Simulation summary

Formula & Space group & Theory & Remark & Volume [A^3/atom] \\
\hline
WVSr$_2$O$_6$ & Fm$\bar{3}$m & PBEsol & not the ground state & 12 \\